According to PET-OMat-S (machine-learned potential), AgCo2Sc (P4/mmm, #123) has a highest zone-centre vibration of the computed cell of 276.4 cm⁻¹.
According to DD-RSH-CAM, ScAlN2 (C2/m) has a computed smallest direct gap of 3.283 eV.
According to rVV10, SrZnSn3 (I4mm) (remark: doubtful: it includes the strain energy of another functional's geometry) has a formation energy of -0.25 eV/atom.
At the HSE06 level, In5Al2As4P3 (R3m) (+4.5% shear strain between [1-100] and [0001]) shows a computed smallest direct gap of 1.026 eV, an energy relative to the unstrained cell of 5.153 meV/atom and a shear stress of 1.444 GPa.
At the r2SCAN level, Ag2CdTiSe2Te2 (Fmm2) (remark: without LO-TO splitting) shows a highest zone-center phonon of 315 cm-1.
At the MACE-MPA-0 (machine-learned potential) level, Tl3InP2Bi2 (C2, #5) shows a shear modulus (Hill average) of 10.53 GPa, a Young's modulus (Hill average) of 28.87 GPa, a highest zone-centre vibration of the computed cell of 271.6 cm⁻¹, an energy of mixing from In2PBi and Tl2PBi in the I-42d structure of -6.845 meV/atom, a Poisson's ratio (Hill average) of 0.371 and a longitudinal speed of sound in a polycrystal of 2.628 km/s.
At the PET-OMat-S (machine-learned potential) level, GaZn2Pt (P6_3/mmc, #194) shows a volume of 16.2 Å³/atom.
At the PET-OMat-S (machine-learned potential) level, Pt10InGa (C2/m) shows a shear modulus (Hill average) of 46.51 GPa, a Young's modulus (Hill average) of 130.1 GPa, a highest zone-centre vibration of the computed cell of 192.1 cm⁻¹, an energy of mixing from Pt5In and Pt5Ga in the Cmmm structure of 6.320 meV/atom, a Poisson's ratio (Hill average) of 0.399 and a longitudinal speed of sound in a polycrystal of 3.849 km/s.